Simulation summary

1. Ti<sub>2</sub>AlN (#194), vacancy-assisted magnesium migration, on Al's site, paired with a vacancy of Al: RPBE on r²SCAN geometries (remark: not checked against measurements; activation energies built on it missed their lab check) barrier to migration parallel to the (001) plane 0.73 eV, energy of the highest solute–vacancy exchange transition state above the lowest-energy solute–vacancy pair 0.68 eV
2. amorphous oxide with a metal composition of In:Ga:Zn = 4:1:1, O atom (bonded to 4 In; to 3 In without the defect; 3.93 Å from the defect) at an O vacancy (charge +2; the missing O was bonded to 3 In; nearest metals In at 2.3 Å, In at 2.4 Å, In at 2.8 Å, In at 3.6 Å and In at 3.6 Å): LAK on r²SCAN geometries (remark: such values missed their lab check; a learned potential made the glass; includes a lasting rearrangement of the glass) ¹⁷O quadrupole coupling C_Q (eQV_zz/h) -1.18 MHz
3. a-SiO<sub>2</sub> (4.1 OH/nm²), N atom (in a molecule with no bond to the surface; bonded to 2 H and C; accepting an H bond from O, donating 2 H bonds to O) of intact adsorbed tBuNH2, coverage 0.69 per nm²: r²SCAN ΔSCF on r²SCAN+rVV10 geometries (remark: not checked against measurements; one small patch, and a learned potential made the glass; the surface is metastable, as it has a lower form; at best metastable, as a reacted form is lower) core-level N 1s binding-energy shift (relative to N bonded to 2 H and C in gaseous tBuNH2) 0.28 eV, initial-state part of the N 1s shift (relative to N bonded to 2 H and C in gaseous tBuNH2) 1.37 eV, final-state (screening) part of the N 1s shift (relative to N bonded to 2 H and C in gaseous tBuNH2) -1.09 eV
4. Bi substituting for Ta in amorphous Ta<sub>4</sub>N, mean over sites: r2SCAN meta-GGA (remark: not checked against measurements; a learned potential made the glass; other atoms move most in some hops; some hops differ from the host atom's; only 2 sites gave a value; sites were chosen for an easy hop of the host's atom) vacancy-hop activation energy relative to Ta self-diffusion (migration barrier difference minus binding energy) -0.58 eV
5. Ge self-diffusion in bulk diamond-cubic Ge, charge 0: DD-PBE0 (remark: not checked against measurements) formation energy of a Ge vacancy, E<sub>f</sub>^vac 2.68 eV, E^f<sub>SIA</sub> (Ge) 3.21 eV
6. amorphous oxide with a metal composition of In:Ga:Zn = 1:1:2, Ga atom (bonded to 4 O; 3.39 Å from the defect) at interstitial H (charge +1; as a hydroxyl; nearest metals Zn at 2.4 Å, Zn at 2.6 Å, Ga at 2.6 Å, In at 2.8 Å and Ga at 2.8 Å): HSE06 on r²SCAN geometries (remark: such values missed their lab check; a learned potential made the glass) ⁷¹Ga quadrupolar coupling constant C_Q -9.8 MHz
7. ZnInGaO4 (R3m), Si on Zn's site, ordered model, charge +2, no free-carrier scattering, 1e20 defects/cm³: PBEsol (partly with r²SCAN force constants) + T-matrix and Boltzmann transport (remark: the same calculation in r2SCAN missed its lab check on dopants that give free carriers; the real, disordered material conducts heat much less well) average phonon-defect scattering rate at 1.5 THz due to the mass difference only 0.18 ns⁻¹
8. 1T-hafnium disulfide, palladium incorporated on the hafnium sublattice (Pd<sub>Hf</sub>): DD-RSH-CAM (remark: a further charge may be stable) most positive stable charge state 0.00 e
9. (0001)-oriented α-Al<sub>2</sub>O<sub>3</sub> with a hydroxylated surface (15.3 bridging OH sites/nm²), band of the bend of OH bonded to two Al (mixed with the Mo-F stretch of F bonded to Mo; the 4th highest in wavenumber of 4 such; one mode per cell) at the reacting site before the step O-H* + O-MoF5* → (O)2MoF4* + HF (earlier: MoF6 binds at O-H and loses F as HF), 1.4 nm² cell: r²SCAN+rVV10 (remark: such values missed their lab check in r2SCAN+rVV10; less sure, as it couples to atoms that were held) wave number (harmonic) 717 cm-1
10. SiH<sub>3</sub>N(CH<sub>3</sub>)<sub>2</sub> on a NiSi(010) surface terminated by both Ni and Si atoms (indexed with b < a < c): rev-vdW-DF2 (remark: some starts fell apart, so it may be short-lived) vibrational zero-point energy change accompanying adsorption 0 eV, Bader charge on the adsorbate (net) -0.50 e, ΔΦ<sub>ads</sub> at an area of 1.16 nm² per adsorbate -0.71 eV, highest harmonic vibrational frequency of the adsorbate 2996 cm-1
11. bixbyite In2O3 (Ia-3), W on In's site next to a vacancy of In, charge +1, spin 1/2, on the In site with 6 O at a mean 2.18 Å and the In site with 6 O at a mean 2.19 Å, about C1 symmetry, nucleus: W with 6 O at 1.78 to 2.15 Å, part of the defect, 5.44 Å from the atom with the most spin: PBEsol on HSE06 geometries (remark: transition-metal guests' couplings missed their lab check; this charge is never the stable one; the isotropic part lacks core polarization) dipolar hyperfine constant T(¹⁸³W) (A∥ = A<sub>iso</sub> + 2T) 0.02 MHz
12. titanium trialuminide (#139), vacancy-assisted beryllium migration, on Al's site, paired with a vacancy of Al: r2SCAN meta-GGA (remark: this method missed its lab check) Q at fixed vacancy concentration 1.14 eV
13. AlSb:Be (F-43m, N_Be = 5.4×10²⁰ cm⁻³, 3.12% of Al sites), periodic array of neutral dopants, at the undoped r2SCAN+rVV10 lattice, no spin-orbit coupling: LAK on r²SCAN geometries (remark: not checked against measurements) energy of the VBM above the Fermi level for the undoped host at the same hole concentration, assuming rigid bands 0.180 eV, rigid-band density of states at the Fermi level of the undoped host at the same hole concentration 4.5e+21 per eV per cm³
14. reaction Rh(EtCp)(cod)* → Rh(EtCp)* + cod* on Rh(211), cod: 1,5-cyclooctadiene: r²SCAN+rVV10//rev-vdW-DF2 (remark: the same calculation in rev-vdW-DF2 missed its lab check; an adsorbate's ring lies on the surface, and has nearly left its metal; the barrier may be far too high, as the path may not begin at the reactant's lowest pose; DFT didn't follow the whole path; the slab's lower magnetic state isn't used) activation energy from the adsorbed reactant 0.47 eV
15. the reaction WH2Cp2* + H* → WHCp2* + H2* on W(110): rev-vdW-DF2 (remark: the barrier may be far too high, as the path may not begin at the reactant's lowest pose) breaking W-H bond distance at the TS 2.30 Å, magnitude of the imaginary vibrational wavenumber at the saddle point, slab kept rigid 524 cm-1, Bader charge on the adsorbate in the transition state (net) -1.33 e
16. near-interface V_C-H defect at SiO<sub>2</sub> on the polar faces of 4H-SiC, 3.8 Å into the 4H-SiC from interface 1, the Si face, (0001), of 4H-SiC against SiO2: HSE06 hybrid DFT (remark: one site in one model; this method missed its lab check) A<sub>iso</sub>(29Si) of the atom with the highest spin population, q = 0 -406.2 MHz
17. Si-Si cleavage by HF<sub>2</sub>⁻(aq) in SiGe modeled as the SiF<sub>3</sub>-Si(SiH<sub>3</sub>)(GeH<sub>3</sub>)<sub>2</sub> cluster, 3 further explicit waters, etchant at 1 mol/L, associative path: ωB97M-V/SMD//B3LYP-D4 (remark: this method missed its lab check) fourth-TS Gibbs energy measured from the separated reactants, Si-O forms and H transfer, 25 °C 16.1 kJ mol⁻¹, relative Gibbs energy of intermediate 4 with respect to the separated reactants, with the bond broken and a new group attached to the center, at 25 °C 1.0 kJ mol⁻¹, Gibbs free energy of the fifth transition state (2 H transfers) relative to the separated reactants at 25 °C 17.8 kJ mol⁻¹, ΔG(separated reactants → product complex) at 25 °C -140.8 kJ mol⁻¹
18. H-covered Si(110) surface, apart from the reacting sites, reaction C2H4(g) → C2H4* (addition to dangling bonds; one C atom bonds to each site) at two top atoms that face each other across a trough (bare Ge and bare Ge), 1.25 nm² cell: transition-state theory on r²SCAN+rVV10 (remark: this method missed its lab check on barriers) log10 of the rate constant in s⁻¹ from the adsorbed state at 800 °C 12.0, log10 of the rate constant in s⁻¹ from the adsorbed state at 1000 °C 12.2
19. vitreous HfAl<sub>2</sub>O<sub>5</sub>, one triplet O2 molecule, at one cell's bottleneck, in a ring of 3 Al, 1 Hf and 4 O atoms, centred 1.84 Å from the nearest atom of the undisturbed glass, closest contact O to O 2.11 Å: r²SCAN+rVV10 (remark: not checked against measurements; a learned potential made the glass; bonds of the glass change; the search can miss sites where the gas takes an electron or reacts; for the intact gas, which may also react with the glass; the gas is partly an ion, which semilocal DFT favours; some of the gas's spin passes to the glass; another electronic state may be lower; a lower path may be missing) permeation barrier (highest point on the lowest-barrier path through the glass, relative to the free gas) 3.28 eV, E<sub>a</sub> for diffusion (highest transition state on the easiest route through the glass vs. the most stable site) 2.74 eV, zero-point contribution to the permeation barrier 0.05 eV
20. HZO (#7), vacancy–silicon defect pair (v<sub>O</sub>–Si<sub>Hf</sub>), polar orthorhombic phase, Hf and Zr in alternate (001) planes, charge +1, spin 1/2, on the O site with 2 Hf and 2 Zr at a mean 2.19 Å, about C1 symmetry, nucleus: Zr with 6 O at 2.04 to 2.26 Å, 3.49 Å from the atom with the most spin: r²SCAN on HSE06 geometries (remark: this charge is never the stable one) Voronoi spin population of the atom 0.230 electrons
21. interstitial Li near the interface of HfO2/SiO2 on Si(001) (model 2), 2.3 Å into the amorphous SiO2 from interface 3, the second interface of SiO2 with HfO2, bonded to 2 O at charge +1: HISS (remark: one site in one model; shallow levels aren't counted) stable charge state throughout the Si band gap 1 e
22. amorphous oxide with a metal composition of In:Ga:Zn = 2:1:2, Ga atom (bonded to 4 O; 2.94 Å from the defect) at an O vacancy holding two H (charge +2; as one H on metal and a hydroxyl; the missing O was bonded to 3 In and 1 Zn; nearest metals Zn at 1.9 Å, In at 2.1 Å, In at 2.2 Å, Ga at 3.7 Å and In at 3.8 Å): HSE06 on r²SCAN geometries (remark: such values missed their lab check; a learned potential made the glass) ⁷¹Ga quadrupolar coupling constant C_Q -10.9 MHz
23. bare InAs(110), N atom (in C6H18HfN3; bonded to 2 C and Hf; one of 3 alike) of the adsorbed product of the step Hf(NMe2)4 → Hf(NMe2)3* + NMe2*, coverage 0.64 per nm²: PBEsol ΔSCF on r²SCAN+rVV10 geometries (remark: not checked against measurements; the product may have lower forms) ΔE<sub>B</sub>(N 1s) vs. N bonded to 2 C and 1 Hf in Hf(NMe2)4(g) -0.16 eV
24. Pt(111) (clean surface), ordered monolayer of the thiol C11H25NS (R-SH → RS* + ½ H2, R = 11-aminoundecyl): optB88-vdW on rev-vdW-DF2 geometries (remark: not checked against measurements; a small difference, which magnifies errors) differential reaction energy per molecule from 3.75 to 4.28 molecules/nm² (negative = favorable) -2.3 eV, differential reaction energy per molecule from 4.28 to 5.00 molecules/nm² (negative = favorable) -2.1 eV